Computed values

1. gaseous Ir(acac)2, name: bis(acetylacetonato)iridium: binary-encounter-Bethe (BEB) theory on Hartree-Fock orbitals with an ωB97M-V threshold (remark: not checked against measurements; Hartree-Fock's electronic state may differ from DFT's) ionization rate constant Kiz for Maxwellian electrons at Te = 2 eV 1.3e-15 m³/s, ionization rate constant Kiz for Maxwellian electrons at Te = 3 eV 8e-15 m³/s, ionization rate constant Kiz for Maxwellian electrons at Te = 5 eV 4.5e-14 m³/s, ionization rate constant Kiz for Maxwellian electrons at Te = 10 eV 2.2e-13 m³/s
2. ferroelectric orthorhombic hafnium oxide, N substitutional on O paired with a Ti substitutional on Hf, most stable geometry for each charge state: HSE06 hybrid DFT (remark: not checked against measurements) hydrostatic strain-induced shift in formation energy for charge state q = -1 at ΔV/V = -1.5%, with EF at the valence band maximum -32 meV, hydrostatic strain-induced shift in formation energy for charge state q = -1 at ΔV/V = +1.5%, with EF at the valence band maximum 15 meV, change in defect formation energy at -2% biaxial strain in the (001) plane for charge state -1, with the Fermi level at the VBM -150 meV, change in defect formation energy at +2% biaxial strain in the (001) plane for charge state -1, with the Fermi level at the VBM -7 meV, change in defect formation energy at -1% strain under uniaxial stress along [100], charge state -1, Fermi level at the VBM -22 meV, change in defect formation energy at +1% strain under uniaxial stress along [100], charge state -1, Fermi level at the VBM 7 meV